Simulation summary

| crystal | symmetry | functional | E_form [eV per atom] |
|---|---|---|---|
| LiLuSiO4 | I-4 | r2SCAN | -3.12 |
| SrCa2SnS4 | P2/m | PBEsol | -1.74 |
| Sr2ScRuO6 | P21/m | r2SCAN | -2.74 |
| TlNbSe2 | P-6m2 | r2SCAN+rVV10 | -0.82 |
| AgNiCrF6 | F-43m | PBE | -1.93 |
| TlBa2InS4 | Ama2 | r2SCAN+rVV10 | -1.55 |
| Rb3CaMgSbO6 | C2 | r2SCAN | -2.10 |
| LaMnPO | P4/nmm | r2SCAN+rVV10 | -2.26 |
| BaCuO2 | Pnma | PBEsol | -1.66 |
| Pb2Th5O12 | C2/m | r2SCAN | -3.52 |
| NaLiBiSb | P212121 | r2SCAN+rVV10 | -0.37 |
| FePd5Si | P4/mmm | r2SCAN | -0.41 |